First-principles data

| Crystal | Space group | Theory | Result |
|---|---|---|---|
| Ba2Al2Bi3 | C2/m | r²SCAN+rVV10 | product of resistivity and electron mean free path along the least favourable axis 276 ×10⁻¹⁶ Ω m² |
| intermetallic ScTaPt4 | C2/m | DFT (r2SCAN) | product of resistivity and electron mean free path along the least favourable axis 23.9 ×10⁻¹⁶ Ω m² |
| HfSnBi | P4/nmm | r²SCAN+rVV10 | product of resistivity and electron mean free path along the least favourable axis 39.2 ×10⁻¹⁶ Ω m² |
| intermetallic NiPd2Pt | C2/m | DFT (r2SCAN) | product of resistivity and electron mean free path along the least favourable axis 12.3 ×10⁻¹⁶ Ω m²; transport spin polarisation 16 % |
| intermetallic ErNiAl2 | Cmcm | DFT (r2SCAN) | product of resistivity and electron mean free path along the least favourable axis 25.8 ×10⁻¹⁶ Ω m² |
| intermetallic MgHfZrIn | P4/nmm | DFT (r2SCAN) | product of resistivity and electron mean free path along the least favourable axis 21.8 ×10⁻¹⁶ Ω m² |
| Ca2Rh3IrSb4 (calcium rhodium iridium antimonide) | P-4m2 | DFT (r2SCAN) | product of resistivity and electron mean free path along the least favourable axis 86.6 ×10⁻¹⁶ Ω m²; transport spin polarisation -1 % |
| intermetallic TiPd4Cu5 | P-1 | DFT (r2SCAN) | product of resistivity and electron mean free path along the least favourable axis 24.8 ×10⁻¹⁶ Ω m² |
| intermetallic Ba4Mg3Al | P4/mmm | DFT (r2SCAN) | product of resistivity and electron mean free path along the least favourable axis 33.7 ×10⁻¹⁶ Ω m² |
| K8SrPo6 | I-42m | r²SCAN+rVV10 | product of resistivity and electron mean free path along the least favourable axis 377 ×10⁻¹⁶ Ω m² |
| intermetallic NiIr4CuGa2 | P4/mmm | DFT (r2SCAN) | product of resistivity and electron mean free path along the least favourable axis 13.3 ×10⁻¹⁶ Ω m²; transport spin polarisation 47 % |
| LaMgGe2 (lanthanum magnesium germanide) | Pnma | DFT (r2SCAN) | product of resistivity and electron mean free path along the least favourable axis 53.0 ×10⁻¹⁶ Ω m² |
| AuRhSe4 (gold rhodium selenide) | C2/m | DFT (r2SCAN) | product of resistivity and electron mean free path along the least favourable axis 382 ×10⁻¹⁶ Ω m² |
| Ti2WSi6 (titanium tungsten silicide) | C222 | DFT (r2SCAN) | product of resistivity and electron mean free path along the least favourable axis 24.0 ×10⁻¹⁶ Ω m² |
| HfSbSe4 | C2/m | r²SCAN+rVV10 | product of resistivity and electron mean free path along the least favourable axis 94.5 ×10⁻¹⁶ Ω m² |
| Ni3Se8 | R-3 | DFT (r2SCAN) | product of resistivity and electron mean free path along the least favourable axis 33.7 ×10⁻¹⁶ Ω m²; transport spin polarisation 43 % |
| intermetallic Y3Sc7Ni4 | C2/m | DFT (r2SCAN) | product of resistivity and electron mean free path along the least favourable axis 55.8 ×10⁻¹⁶ Ω m² |
| MgIr3B | R-3m | DFT (r2SCAN) | product of resistivity and electron mean free path along the least favourable axis 13.7 ×10⁻¹⁶ Ω m² |
| intermetallic PdCu2Zn3 | P4/mmm | DFT (r2SCAN) | product of resistivity and electron mean free path along the least favourable axis 10.1 ×10⁻¹⁶ Ω m² |
| intermetallic HfPd6Zn | P4/mmm | DFT (r2SCAN) | product of resistivity and electron mean free path along the least favourable axis 15.5 ×10⁻¹⁶ Ω m² |
| intermetallic LaZrTi | P4/nmm | DFT (r2SCAN) | product of resistivity and electron mean free path along the least favourable axis 21.3 ×10⁻¹⁶ Ω m² |
| intermetallic Ti3Rh6Al | P21/m | DFT (r2SCAN) | product of resistivity and electron mean free path along the least favourable axis 33.0 ×10⁻¹⁶ Ω m² |
| BaPd2BiAs (barium palladium bismuth arsenide) | P21/m | DFT (r2SCAN) | product of resistivity and electron mean free path along the least favourable axis 92.2 ×10⁻¹⁶ Ω m² |
| Sr2CaPtO6 (strontium calcium platinum oxide) | P21/c | DFT (r2SCAN) | product of resistivity and electron mean free path along the least favourable axis 52.1 ×10⁻¹⁶ Ω m²; transport spin polarisation -100 % |
| intermetallic La12Rh2Ir5 | C2/m | DFT (r2SCAN) | product of resistivity and electron mean free path along the least favourable axis 40.3 ×10⁻¹⁶ Ω m² |
| Na2MgRhO4 | P2/m | DFT (r2SCAN) | product of resistivity and electron mean free path along the least favourable axis 262 ×10⁻¹⁶ Ω m²; transport spin polarisation -100 % |
| Ni (nickel) | R-3m | DFT (r2SCAN) | product of resistivity and electron mean free path along the least favourable axis 9.09 ×10⁻¹⁶ Ω m²; transport spin polarisation 40 % |
| Ti2NbTe | P4/mmm | DFT (r2SCAN) | product of resistivity and electron mean free path along the least favourable axis 22.8 ×10⁻¹⁶ Ω m² |
| intermetallic BaMg2Ni | Cmcm | DFT (r2SCAN) | product of resistivity and electron mean free path along the least favourable axis 26.2 ×10⁻¹⁶ Ω m² |
| intermetallic Sr2IrZn | Amm2 | DFT (r2SCAN) | product of resistivity and electron mean free path along the least favourable axis 43.5 ×10⁻¹⁶ Ω m² |
| tau-MnAl | P4/mmm | DFT (r2SCAN) | product of resistivity and electron mean free path along the least favourable axis 22.3 ×10⁻¹⁶ Ω m² |
| SrMg3Pd | P21/m | DFT (r2SCAN) | product of resistivity and electron mean free path along the least favourable axis 22.4 ×10⁻¹⁶ Ω m² |